| Formula | Symmetry | System | Method | Result |
|---|---|---|---|---|
| orthorhombic HfZr2CN2 (001) surface | Immm, No. 71 | 9.8 Å slab | DFT (r2SCAN) | density of states within about 0.2 eV of the Fermi level 0.366 states/eV per atom |
| orthorhombic TaW2 (001) surface | Fmmm, No. 69 | 13.5 Å slab | DFT (PBEsol) | surface energy 3.5 J/m² |